{"compound": "Si2Cl6 on H-precovered Ru(0001) at one monolayer, H in fcc hollows", "system": "molecular adsorption, coverage 0.99 nm⁻²", "method": "r²SCAN+rVV10", "Bader net charge on the adsorbed molecule or its fragments [e]": -0.02, "change in work function on adsorption (ΔΦ) [eV]": -0.11}